First-principles data

a free-standing (11-20) film of 10 cation layers cut from wurtzite (P63mc) GaN (with 3 H2O taken up on each face per 29 Å² cell) was studied in one-shot HSE06 on r²SCAN+rVV10 orbitals and geometries (remark: not checked against measurements; some molecules are loosely bound and turn easily; sensitive to the arrangement of H), where its change in ionisation energy from the bare film (from the bulk band edge, mean of both faces) equals -0.25 eV.

The removal of one surface atom as CuH(g) on clean Cu(110) surface after uptake of 5.6 H atoms/nm² (0.72 nm² cell) was studied in r²SCAN+rVV10 (remark: not checked against measurements; an upper bound), where its removal energy (at the easiest site found, with any ligands taken from the surface) equals 4.11 eV.

Mo(NtBu)2(NMe2)2 adsorbed on α-cristobalite SiO2(101) with 2.4 OSiMe3 and 2.4 OH per nm² (coverage 0.61 per nm², intact) was studied in r²SCAN+rVV10 (remark: not checked against measurements; one of several forms of this termination), where its adsorption energy (negative if bound) equals -0.83 eV.

The etch step CH3F(g) → CH3 (on 1 O) + F (on 1 Sn) (CH3F breaking its C-F bond) on clean rutile SnO2(110) surface (1.29 nm² cell) was studied in r²SCAN+rVV10 (remark: sensitive to the slab's thickness), where its change in the cell's outward dipole (with the products adsorbed, from the surface before the step) equals 0.18 e Å.

The reaction C2H3O2* + H* → AcOH at a full inhibitor layer of acetic acid (bound by AcOH + OH* → C2H3O2* + H2O; 3.4 per nm²) on amorphous WO3 with 4.1 OH/nm² (model of the native oxide on W) (1.46 nm² cell) was studied in transition-state theory on ωB97M-V//r²SCAN+rVV10 (remark: r2SCAN+rVV10 missed its lab check on layers' densities and losses; a higher saddle may lie on the way; one patch of a glass that a learned potential made; the loss may only thin the layer), where its log10 of the net rate per site in s⁻¹, ignoring competing reactions (150 °C) equals 0.1, its log10 of the net rate per site in s⁻¹, ignoring competing reactions (250 °C) equals 3.6, its log10 of the net rate per site in s⁻¹, ignoring competing reactions (350 °C) equals 5.7 and its log10 of the net rate per site in s⁻¹, ignoring competing reactions (450 °C) equals 6.9.

the elementary step SiH3CH3* + * → SiH2CH3* + H* on W(110) was studied in RPBE//rev-vdW-DF2 (remark: it probably has a faster way to split), where its activation barrier from the adsorbed reactant equals 0.02 eV and its energy of the transition state relative to the gas-phase reactant equals -2.13 eV.

orthorhombic LaPtSi2 [Cmcm] (r2SCAN structure, axes c < a < b) was studied in HSE06 + Boltzmann transport with a constant mean free path (remark: the same calculation in r2SCAN missed its lab check; so anisotropic that a polycrystal's value can lie far from the mean), where its ordinary weak-field Hall coefficient at 295 K (negative if electron-like) (field along a) equals 4.38 ×10⁻¹⁰ m³/C, its ordinary weak-field Hall coefficient at 295 K (negative if electron-like) (field along b) equals 1.64 ×10⁻¹⁰ m³/C, its ordinary weak-field Hall coefficient at 295 K (negative if electron-like) (field along c) equals 3.84 ×10⁻¹⁰ m³/C and its ordinary weak-field Hall coefficient at 295 K (negative if electron-like) (averaged over directions) equals 3.29 ×10⁻¹⁰ m³/C.

Within RPBE//rev-vdW-DF2, NH2N(a) → NHN(a) + H(a) on HfN(100)-Hf/N (remark: the program warned about an electronic state) is found to have an activation barrier from the adsorbed reactant of 0.80 eV.

dissociation of adsorbed SiCl3F into SiCl3* and F* on Si-terminated C54 TiSi2(111) was studied in harmonic transition-state theory on optB88-vdW//rev-vdW-DF2 (remark: the same calculation in rev-vdW-DF2 missed its lab check on barriers; DFT didn't follow the whole path), where its log10 of the forward rate constant in s⁻¹ (200 °C) equals 3.9, its log10 of the forward rate constant in s⁻¹ (300 °C) equals 5.3, its log10 of the forward rate constant in s⁻¹ (400 °C) equals 6.3, its log10 of the backward rate constant in s⁻¹ (300 °C, per site at unit coverages) equals 2.3 and its log10 of the reaction probability per collision from the gas (300 °C) equals -7.0.

Within detailed balance with unit sticking on rev-vdW-DF2, CH3CH2I* on Mo(110) (remark: this method missed its lab check on binding energies) is found to have a log10 of the desorption rate constant in s⁻¹ (200 °C) of 1.6, a log10 of the desorption rate constant in s⁻¹ (300 °C) of 4.1 and a log10 of the desorption rate constant in s⁻¹ (400 °C) of 5.8.

the homogeneous gas reaction in which RuF5 and AlCl3 swap ligands to yield RuClF4 and AlCl2F was studied in CCSD(T)//ωB97X-D3(BJ) (remark: not checked against measurements), where its reaction enthalpy at 298 K equals -97.4 kJ/mol.

A surface Ru atom (bonded to 9 Ru, and to Cl and Mo of the adsorbate; 0.1 Å above the adsorbate-free surface's top heavy atom; one of 2 alike) beside intact adsorbed MoCl5 on bare Ru(0001) (coverage 0.99 per nm²) was studied in PBEsol ΔSCF on r²SCAN+rVV10 geometries (remark: its lab check passed, but had no case like this), where its core-level Ru 3d5/2 binding energy (from the Fermi level, calibrated to one measured line) equals 279.82 eV and its core-level Ru 3d5/2 binding-energy shift (relative to the substrate's own line) equals -0.17 eV.